monoclinic zirconium oxide (P2₁/c, monoclinic), defect pair of an interstitial H atom and an O vacancy (Hᵢ–V_O), charge -2, spin 1/2, on the O site with 4 Zr at a mean 2.21 Å, about C1 symmetry, nucleus: Zr with 1 H at 1.98 Å and 6 O at 2.12 to 2.31 Å, 3.28 Å from the atom with the most spin | DFT-HSE06 (remark: hardly checked against measurements for such a metal; much of the isotropic part may be the PAW potential's error; the isotropic part is numerically unsure by about 3 MHz; the orbital term is left out, and may be large; the isotropic part lacks core polarization) | isotropic ⁹¹Zr hyperfine coupling a 8.21 MHz